{"formula": "ZnSb2O6", "sg": "P42/mnm", "case": "Al on Zn's site, in the growth that favours it most", "xc": "r²SCAN with HSE06 band edges", "remark": "further charges may be stable", "formation energy E_f of the defect with charge 0 for a Fermi level at the top of the valence band [eV]": 0.12}